Computed values

thermal ALD of Ir on Ir(111) from Ir(hfac)(CO)2, then Zn(C2H5)2, doses: 10 Pa for 2 s then 100 Pa for 10 s, with 5 s purges, hfac: hexafluoroacetylacetonate by a mean-field microkinetic model on optB88-vdW//rev-vdW-DF2 (worse than guessing on published processes) (remark: this model missed its lab check; the model has no sink for the precursor's carbon, so any that stays limits growth; no growth of Ir, with solid C favoured; that may be false, as this functional puts deposition too far uphill) => net GPC (Ir, 100 °C) 0.00 atoms/nm², net GPC (Ir, 200 °C) 0.00 atoms/nm²